Calculated properties

formula; case; theory; remark; result
non-crystalline In–Ga–Zn oxide with [In]:[Ga]:[Zn] = 1:2:1; "Ga atom (bonded to 5 O; 2.38 Å from the defect) at interstitial H (charge +1; as a hydroxyl; nearest metals Ga at 2.4 Å, Ga at 2.4 Å, Zn at 2.4 Å, Ga at 2.7 Å and Zn at 2.9 Å)"; LAK on r2SCAN geometries; "such values missed their lab check; a learned potential made the glass; the sign means little, as η is near 1"; nuclear quadrupole coupling constant C_Q of ⁷¹Ga -13.0 MHz
second transition state in the aqueous cleavage of the Si-C bond of Si(OSiH3)2(OH)-CH3 (a cluster model of a low-k organosilicate) by OH⁻; "3 further explicit waters, etchant at 1 mol/L, associative path; at this point: Si-C breaks and H transfer"; ωB97M-V/SMD//B3LYP-D4; -; "Si-C WBO (bond to leaving group) 0.20; q_IAO(central Si) 1.87 e; leaving C atom charge (IAO) -1.04 e"
isolated neutral Rb–Ba atom pair; lowest state identified, atoms colliding head-on, vs. initial relative kinetic energy; scalar-relativistic LDA; not checked against measurements; "r_min(E = 1000 eV) 0.699 Å; r_min(E = 3000 eV) 0.4939 Å"
undercoordinated Si atom with a dangling bond and bonds to one O and two Si near the dielectric-semiconductor interface in model 2 of the HfO2/SiO2/Si(001) stack; 0.5 Å into the Si from interface 1, the upper (001) face of Si against SiO2, total charge +1, reaction: Si-H + H on an anion → bare Si + H2; HSE06 + transition-state theory with a kT/h prefactor; "one path at one site in one model; the reactants have a lower arrangement; this method missed its lab check"; "log10(k_forward [s⁻¹]), ZPE included, at 125 °C 4.2; log10(k_forward [s⁻¹]), ZPE included, at 400 °C 8.0"
non-crystalline In–Ga–Zn oxide with [In]:[Ga]:[Zn] = 1:4:1; "O atom (bonded to 1 In and 3 Ga; to 1 In and 2 Ga without the defect; 3.81 Å from the defect) at interstitial H (charge -1; as a hydroxyl; nearest metals Ga at 2.4 Å, Zn at 2.5 Å, Zn at 2.5 Å, Ga at 2.8 Å and In at 3.0 Å)"; LAK on r2SCAN geometries; "such values missed their lab check; a learned potential made the glass; it may ionize in a larger cell; metals trap two of the electrons, and in HSE06 such forms are almost never as stable as charge +1"; ¹⁷O C_Q 2.73 MHz
diamond cubic Si; vacancy-chlorine pair (V_Si–Cl_i), total spin moment of 1 μB in the +2 charge state and 0 μB in the +1 charge state; DD-r2SCAN; "may be a broken-symmetry spin state; such values missed their lab check"; "Franck–Condon relaxation energy in charge state +2 after a vertical transition from charge state +1 0.08 eV; mean number of phonons emitted (Huang–Rhys factor) on relaxing in charge state +2 from the charge +1 geometry 4.6; 1D effective phonon energy ħΩ, charge +2, +2/+1 CCD 18 meV; Franck–Condon relaxation energy in charge state +1 after a vertical transition from charge state +2 0.07 eV; mean number of phonons emitted (Huang–Rhys factor) on relaxing in charge state +1 from the charge +2 geometry 4.1; 1D effective phonon energy ħΩ, charge +1, +2/+1 CCD 18 meV"
clean NiAl(110) surface; etch step ClF3(g) → ClF (on 1 Al) + F (on 1 Al) + F (on 2 Al) (ClF3 breaking its Cl-F bond), 0.92 nm² slab cell; r2SCAN+rVV10; -; ZPE correction to the reaction energy (separated reactants → product) -0.03 eV
hexagonal CdSe; interstitial chlorine (Cl_i), best-case growth conditions for incorporation, μ_Cl = -1.42 eV with the elemental standard state as zero; r2SCAN+rVV10 with HSE06 band edges; "a lower state may be missing; the guest may have taken a host atom's site; not checked against measurements"; "ΔEf(q = +1) with the Fermi energy at the VBM 0.94 eV; defect formation energy with EF halfway between the VBM and CBM 1.73 eV"
reaction NiHF(g) + e⁻ → NiH⁺(g) + F⁻(g) + e⁻; -; ωB97M-V//ωB97X-D3(BJ); not checked against measurements; thermochemical threshold at 0 K 9.53 eV
β-SiC; hydrogen-hydrogen pair (H_i–H_i), lowest-energy structure taken separately for each charge; r²SCAN; not checked against measurements; "relaxation volume in charge state 0 8.5 Å3; lower bound over defect orientations of the formation energy change per unit tensile biaxial strain in the (001) plane, defect charge 0 -162 meV/%; upper bound over defect orientations of the formation energy change per unit tensile biaxial strain in the (001) plane, defect charge 0 -162 meV/%; dE_f/dε for uniaxial stress ∥ [110] (ε > 0 in tension, q = 0, min. over orientations) -125 meV/%; strain derivative of the defect formation energy for uniaxial stress along [110] (tensile strain positive), charge state 0, maximum over defect orientations -47 meV/%"
CH3NH2_ad → CH3NH_ad + H_ad on IrSi (011) (Si-terminated, axes b < a < c); -; RPBE//rev-vdW-DF2; -; "reaction barrier measured from the adsorbed reactant 0.80 eV; apparent activation energy relative to the gas-phase reactant -0.13 eV"
a Si dangling bond (backed by one Ge, one O and one Si) with added CH3 near the interface of HfO2/SiO2 on Si0.75Ge0.25(001) strained to Si; 0.6 Å into the Si0.75Ge0.25 from interface 1, the upper (001) face of Si0.75Ge0.25 against SiO2; HSE; one site in one model; total spin moment in charge state 0 0.00 Bohr magnetons
amorphous InGaZnO4 of low density (4.75 g/cm³); "In atom (bonded to 6 O; 3.94 Å from the defect) at an O vacancy (charge 0; the missing O was bonded to 3 In; nearest metals In at 1.8 Å, In at 1.9 Å, In at 2.3 Å, Ga at 3.2 Å and Zn at 3.6 Å)"; LAK on r2SCAN geometries; "such values missed their lab check, which had only other elements; a learned potential made the glass"; ¹¹⁵In quadrupolar coupling constant C_Q 246 MHz
elementary step *Al(C2H5)2(acac) → *Al(C2H5)2 + *acac on the Al/Ir termination of IrAl(110); acac: acetylacetonate; harmonic transition-state theory on rev-vdW-DF2; "this method missed its lab check on barriers; a bond is so stretched that an adsorbate may be little more than its pieces; the barrier may be far too high, as the path may not begin at the reactant's lowest pose"; "log10(k1/s⁻¹), forward step, T = 200 °C 5.8; log10(k1/s⁻¹), forward step, T = 300 °C 7.4; log10(k1/s⁻¹), forward step, T = 400 °C 8.6"
single Zn atom on freestanding pristine monolayer 1H-MoS2; -; rev-vdW-DF2 on r2SCAN+rVV10 geometries; the same calculation in r2SCAN+rVV10 missed its lab check; "Eb at the lowest-energy site, relative to the free atom (positive = bound) 0.15 eV; transition-state energy relative to the isolated atom, for passage through the sheet 5.52 eV"
gaseous SeO2Cl; name: chlorodioxoselenium; PBE0-D3(BJ)//ωB97X-D3(BJ); this method's mean absolute error is over its lab check's limit; EA_ad 4.35 eV